crystal & space group & case & functional & remark & ionization energy [eV] & experiment \\
\hline
Sc2S2Se & I-4m2 & (100) surface, 7.5 Å film & GGA-PBE & - & 5.75 & - \\
ordered Ge$_{0.75}$Si$_{0.25}$ & R3m & (11$\bar{2}$0) surface plane, H-terminated 4.0 Å slab & r²SCAN & - & 5.08 & - \\
WSeS & C2/m & 2D sheet, 1-layer slab & GGA-PBE & - & 5.29 & - \\
alpha-SnS & - & 2D sheet, 2-layer & rev-vdW-DF2 & - & 4.61 & SnS (Pnma): ionisation energy = 4.71 eV (single crystal, 300 K, XPS) \\
Ga$_{2}$NAs & R3m & (11$\bar{2}$0) surface plane, thickness t = 5.4 Å & DFT-LDA & - & 5.06 & - \\
AlN & Fm-3m & (110) surface, 7.2 Å film & GGA-PBE & - & 4.52 & AlN (P63mc): ionisation energy = 9.5 eV (air-exposed epitaxial film, unchanged after sputter and anneal, synchrotron ARUPS) \\
zinc-blende ZnSe & - & (110) surface plane, thickness t = 6.0 Å & GGA-PBE & - & 5.71 & ionisation energy = 6.82 eV ((110) face, photothreshold) \\
Sn4GeSeTe4 & R3m & (11-20) surface, 6.5 Å film & AM05 & - & 4.42 & - \\
3C-SiC & F$\bar{4}$3m & (110) surface plane, H-terminated 6.2 Å slab & GGA-PBE & - & 5.17 & - \\
AlBN$_{2}$ & P3m1 & (11$\bar{2}$0) surface plane, thickness t = 12.8 Å & r²SCAN & - & 4.58 & - \\
AlInO$_{3}$ (aluminum indium oxide) & R3c & (11$\bar{2}$0) surface plane, thickness t = 10.3 Å & r²SCAN & - & 6.82 & - \\
chalcopyrite ZnSnAs2 & I-42d & (110) surface, 4.1 Å film & GGA-PBE & - & 5.09 & - \\
vacancy-ordered double perovskite Cs$_{2}$SnCl$_{6}$ & - & (110) surface plane, thickness t = 14.6 Å & HSE06@PBE & - & 8.20 & - \\
CaFCl & P6$_{3}$/mmc & (11$\bar{2}$0) surface plane, thickness t = 3.9 Å & HSE06@PBE & - & 9.27 & - \\
α-PbO & P4/nmm & sheet, 3 layers & DFT-LDA & - & 4.49 & - \\
SnCd$_{2}$Se$_{2}$Te & P$\bar{3}$m1 & (11$\bar{2}$0) surface plane, thickness t = 8.3 Å & PBE+D3 & - & 4.37 & - \\
InGaAsBi & R3m & (11-20) surface, 8.8 Å film & HSE06+D4 & - & 4.71 & - \\
Pt$_{3}$SSe$_{5}$ & - & substitutional nitrogen on the sulfur site in a sheet, substitution level 1/4 & GGA-PBEsol & doubtful & 5.53 & - \\
thenardite (Na$_{2}$SO$_{4}$) & - & (001) surface plane, thickness t = 15.6 Å & GGA-PBE & - & 6.97 & - \\
wurtzite HgTe & P6$_{3}$mc & (10$\bar{1}$0) surface plane, thickness t = 4.0 Å & r²SCAN+D4 & - & 5.14 & HgTe (F-43m): ionisation energy = 5.5 eV (photoelectric threshold) \\
HfTiO4 & I-4m2 & (100) surface, 3.9 Å film & GGA-PBEsol & - & 7.25 & - \\
wurtzite AlP & P63mc & (10-10) surface, 13.5 Å film & GGA-PBE & - & 5.69 & - \\
Sb$_{2}$Te$_{3}$ & Pnma & 2D sheet, 2-layer & DFT-LDA & - & 4.85 & - \\
MgGeP$_{2}$ & I$\bar{4}$2d & (110) surface plane, thickness t = 8.2 Å & HSE06@PBE & - & 5.84 & - \\